Computed values

| formula | space group | case | theory | density of states within about 0.4 eV of the Fermi energy [states/eV per atom] |
|---|---|---|---|---|
| NiAs-type SnCu | - | $\mathrm{Pd_{Sn}}$, 12.5% Pd doping | r2SCAN+SOC | 0.351 |
| Au$_{13}$Cu$_{3}$ | #38 | $\mathrm{Hg_{Au}}$ (site 4 of 7), substituted fraction x = 1/26 | HISS | 0.214 |
| Ti6FeIn2 | P-62m | - | HSE06 | 0.736 |
| Zr$_{6}$IrSb$_{2}$ | #189 | - | LDA | 0.844 |